Simulation summary

Crystal; Space group; System; Theory; Remark; κL at 300 K with 1 × 10¹⁷ defects/cm³ [W/(m·K)]; 300 K lattice thermal conductivity at a defect density of 1E18 cm-3 [W/(m·K)]; Phonon thermal conductivity at 300 K and a defect density of 1 × 10¹⁹ cm⁻³ [W/(m·K)]; κph (T = 300 K, N_def = 1 × 10²⁰ cm⁻³) [W/(m·K)]
4H-SiC; P63mc; Mn on Si's site, 4H polytype, quasi-cubic (k) Si site, charge -1, 4 unpaired electrons, no free-carrier scattering, averaged over directions; r2SCAN + T-matrix and Boltzmann transport; "this method missed its lab check on dopants that give free carriers; the defect's scattering is probably a little low; leaves out scattering by the defect's spin or reorientation; rough, as its electronic state depends on the k-points; sensitive to a small gap between the defect's levels"; 427; 410; 321; 169